{"formula": "gaseous PCl2⁻", "case": "singlet, anion of: phosphorus dichloride", "xc": "ωB97X-D3(BJ)", "mode 1 harmonic frequency (3 modes sorted low to high) [cm-1]": 177, "mode 2 harmonic frequency (3 modes sorted low to high) [cm-1]": 413, "mode 3 harmonic frequency (3 modes sorted low to high) [cm-1]": 451}